DFT-LDA gives Sr2AuAs (Fm-3m) (on the lattice of Ba2AuAs) a calculated E_g^dir of 0.580 eV. hybrid DFT (HSE06) predicts that monoclinic V2NbC2 (C2/c) has a calculated bandgap energy of 0.00 eV. hybrid DFT (HSE06) gives Sr2MnSnO6 (I4/m) (+1.2% biaxial strain in the (001) plane) an atomic volume of 12.2 Å³/atom. hybrid DFT (HSE06) gives monoclinic In3AsS3 (Cm) (+1.5% uniaxial strain along [001]) a calculated bandgap energy of 1.06 eV. DFT (r2SCAN) gives monoclinic Zn2SnSiN4 (Pm) an atomic volume of 12.1 Å³/atom. Stillinger-Weber (force field) predicts that rhombohedral Cd3ZnSTe3 (R3m) (+1.5% biaxial strain in the (11-20) plane) has a strain-induced change in total energy of 3.695 meV/atom and an average in-plane normal stress (+ tensile, − compressive) of 1.296 GPa. DFT (PBEsol) gives monoclinic LaLuY2O6 (Pm) (+0.5% uniaxial strain along [100]) (remark: without LO-TO splitting) an ω_max(Γ) of 576 cm-1. DFT (PBEsol) predicts that rhombohedral BaYB2O6 (R-3) has a frequency of the lowest Γ-point optical mode (negative values denote imaginary frequencies) of 41.86 cm-1.